Calculated properties

| Formula | Space group | System | Theory | Remark | Result |
|---|---|---|---|---|---|
| amorphous Ni₅₀Zr₅₀ with one added Ge atom | - | relaxed from the largest voids, site-averaged | r2SCAN | not checked against measurements; a learned potential made the glass | incorporation energy with respect to bulk Ge -0.96 eV |
| ZrN | Fm-3m | interstitial S, most stable site, S takes a site of N and pushes that atom out, S next to 6 Zr, host N displaced off the lattice sites, S taken from S2 gas | r2SCAN+rVV10 on rescaled r2SCAN geometries | not checked against measurements; the lowest interstitial has a host atom off its site, which may take a high barrier to reach; in the undisturbed crystal it would dissolve less, bind to vacancies much more strongly and perhaps move faster; the small cell strains the interstitial, raising its energy | dissolution energy neglecting zero-point vibrations 4.32 eV; solution energy with zero-point vibrational energy (ZPVE) evaluated at the r2SCAN level 4.37 eV |